First-principles data

## Sc2Zn2Al (P4/mbm)
SG4 results
remark: doubtful
average DOS within approximately ±0.2 eV of the Fermi level: 0.647 states/eV per atom

## Au4In4Bi3Sb (Cm), neutral In-on-Au antisite (next to 5 In and 3 Sb), 36-atom cell, from the pure elements
PET-OMat-S (machine-learned potential) results
defect formation energy: 0.62 eV

## Hf3NbC4 (#65), neutral native C interstitial, 32 atoms per supercell
r2SCAN+SOC results
average DOS within approximately ±0.4 eV of the Fermi level: 0.215 states/eV per atom

## C15 TaCo2 (Fd-3m), Cr substituting for Ta, 1 in 8
SevenNet-l3i5 (machine-learned potential) results
substitution energy: 0.85 eV

## AlGaSi2O6 (#157)
PBEsol+D3 results
hole effective mass (harmonic mean over directions): 0.693 mₑ

## BeO (P42/mnm), Se substituting for Be, 1 in 16
r2SCAN results
substitution energy: 10.70 eV

## BaLa2O2 (#139)
MACE-MPA-0 (machine-learned potential) results
formation enthalpy: -2.38 eV per atom

## ZrZnInAl (#47)
PBEsol results
average DOS within approximately ±0.4 eV of the Fermi level: 0.278 states/eV per atom

## Ag3Pd2Sn (#5)
PBEsol results
formation enthalpy: -0.18 eV per atom

## MgCu5O8 (#119)
PBEsol results
remark: not the ground state
unit-cell edge length a: 5.840 Å
unit cell dimension c: 8.256 Å

## InGa3BP5 (R3m), (11-20) surface, 3.8 Å film
rev-vdW-DF2 results
ionization potential: 5.51 eV

## LaLuO3 (R-3)
r2SCAN results
average volume per atom: 15.5 Å^3/atom

## Co2Ni2IrAl5 (#12)
WC results
remark: doubtful: it includes the strain energy of another functional's geometry
formation enthalpy: -0.68 eV per atom

## ScTiCu4In2 (#123), neutral In monovacancy (site 1 of 2), 32-atom supercell, referenced to the pure elements
SevenNet-l3i5 (machine-learned potential) results
defect formation energy: 1.65 eV

## HfMoN (#156)
SCAN+rVV10 results
average DOS within approximately ±0.4 eV of the Fermi level: 0.348 states/eV per atom

## Ta6CN5 (#38)
vdW-DF-C09 results
average DOS within approximately ±0.4 eV of the Fermi level: 0.126 states/eV per atom

## Cd6ZnS2Se5 (#160), In substitutional on Cd (site 1 of 6), on 1 of 24 sublattice sites
LDA results
remark: doubtful: it includes the strain energy of another functional's geometry
substitution energy: 0.57 eV

## Hg2SSe (#122), (110) face, 10.6 Å thick layer
TASK results
E_vac − E_CBM: 4.56 eV

## Na2BaSiSe4 (I-42m)
HSE06 results
calculated minimum direct energy gap: 3.185 eV

## NaCuMnSe2 (Cm)
BEEF-vdW results
largest on-site spin moment: 3.979 Bohr magnetons

## LuAu3, (100) thin film, ≈7-Å-thick layer
HSE06 results
calculated energy band gap: 0.00 eV

## CoPdGe4 (#166), Ir substitutional on Co, on 1 of 4 sublattice sites
LDA results
remark: doubtful: it includes the strain energy of another functional's geometry
substitution energy: -0.09 eV

## Rb2LiCrI6 (P-3m1), (10-10) surface, 6.8 Å film
LDA results
largest on-site spin moment: 2.948 Bohr magnetons

## Zr3TiVGe3 (#162), As substitutional on Ge, on 1 of 12 sublattice sites
HSE06 results
substitution energy: -0.64 eV